Calculated properties

Calculations on the [TeO(C2O4)(OH)4]²⁻ anion in water (octahedral, singlet, ligand bound by 1 carboxyl O; ligand, in any protonation state: oxalate) with B3LYP-D4/C-PCM with no outer waters yield a bond length r(Te–O) to the ligand's carboxyl group of 2.149 Å, a Te–O(oxo) bond distance of 1.857 Å, a length of the shortest Te–OH bond of 1.955 Å and a longest Te–O(hydroxide) bond length of 1.998 Å.